First-principles data

Task: estimate the PBEsol result for substitutional bromine on the oxygen site in ilmenite-type MgSiO3 (4.17% Br).
Answer: net spin magnetization integrated over the cell 1 Bohr magnetons and maximum spin magnetic moment on a single atom 0.182 Bohr magnetons

Task: estimate the LDA+SOC result for a neutral germanium vacancy defect in AgBGeO4 (I-4, No. 82) (28-atom cell) (remark: doubtful: the moment doesn't fit the electron count, so bands are partly filled on this k-mesh).
Answer: net spin magnetization integrated over the cell 2.646 Bohr magnetons, maximum spin magnetic moment on a single atom 0.351 Bohr magnetons and maximum magnitude of the site-projected orbital moment 0.077 Bohr magnetons